Calculated properties

| Crystal | Space group | Case | Functional | Remark | Result |
|---|---|---|---|---|---|
| 3C-SiC | F-43m | N on C's site next to a vacancy of C, in its lowest form at each charge | DD-r2SCAN | not checked against measurements | trap level Et − Ev (0/-) 2.34 eV; pressure coefficient of ε(0/-1) − EV 8 meV/GPa; ∂(E_CBM − ε(0/-1))/∂P -10 meV/GPa |
| free-standing 2H-WS2 ML with Fe at one W site and an H atom adsorbed beside it | - | - | DFT-HSE06 | such values missed their lab check | trap level Et − Ev (+/0) 0.44 eV; trap depth Ec − Et (+/0) 1.92 eV; (+1/0) charge transition level relative to the vacuum level -5.67 eV; trap level Et − Ev (0/-) 1.43 eV; trap depth Ec − Et (0/-) 0.93 eV; (0/-1) charge transition level relative to the vacuum level -4.68 eV |
| α-Al2O3 | - | manganese interstitial | r2SCAN with HSE06 band edges | a lower state may be missing; less sure for a partly filled d or f shell; an unsure finite-size correction; the host's gap may be too narrow | trap level Et − Ev (4+/3+) 1.27 eV; trap depth Ec − Et (4+/3+) 6.84 eV; trap level Et − Ev (3+/2+) 3.14 eV; trap depth Ec − Et (3+/2+) 4.97 eV |
| β-Ga2O3 | C2/m | N on O's site, on the O site with 3 Ga neighbours at a mean 1.91 Å, net spin 0 μB at charge +3 and 1 μB at charge +2, in a metastable form at charge +3 | DFT-r2SCAN | one charge is never the lowest (negative U); a lower electronic state was found; one charge would lose its carrier to a band; this method missed its lab check | trap level Et − Ev (3+/2+) -0.25 eV; trap depth Ec − Et (3+/2+) 3.27 eV |
| A-La2O3 | - | lanthanum-site tantalum | G0W0@r2SCAN + r2SCAN relaxation energies | spin-orbit coupling matters here, and is left out; less sure for a partly filled d or f shell; r2SCAN misplaces the host's 4f levels; a charge may not be stable; the host's gap may be too narrow; not converged with the cell's size; not checked against measurements | trap level Et − Ev (2+/+) 4.56 eV; trap level Et − Ev (+/0) 4.38 eV; trap level Et − Ev (3-/4-) 5.06 eV |
| an adatom of Ga on free-standing monolayer GaTe | - | - | r2SCAN+rVV10 | depends on the cell's size; such values missed their lab check | trap level Et − Ev (0/-) 1.99 eV; trap depth Ec − Et (0/-) -0.14 eV; (0/-1) charge transition level relative to the vacuum level -3.55 eV |
| cubic AlSb | - | titanium interstitial | r2SCAN+rVV10 with HSE06 band edges | a lower state may be missing; spin-orbit coupling matters here, and is left out; less sure for a partly filled d or f shell; a charge may not be stable | trap level Et − Ev (2+/+) 0.23 eV; trap depth Ec − Et (2+/+) 1.53 eV |
| GeSi3 | P-4m2 | Ni on Si's site, an ordered alloy, on the 1c site with 4 Si neighbours at a mean 2.36 Å | DD-RSH-CAM | less sure for a partly filled d or f shell; this method missed its lab check | trap level Et − Ev (0/-) 0.12 eV; trap depth Ec − Et (0/-) 0.78 eV |